DFT results

r2SCAN on r2SCAN+rVV10 geometries predicts that intact adsorbed GaEt3 on Si(100)-(2×1) with one OH and one H coadsorbed on each dimer in a non-alternating arrangement along the row (coverage 0.85 per nm²) has an adsorption-induced vacuum level shift ΔE_vac (relative to the surface without adsorbate) of 0.39 eV.